compound & space group & case & functional & energy relative to the Cmm2 ordering [meV per atom] \\
\hline
ordered In0.5Ga0.5P0.25As0.75 & Cc & P1-ordered, unlike-pair fraction 58% & r2SCAN & 5.301 \\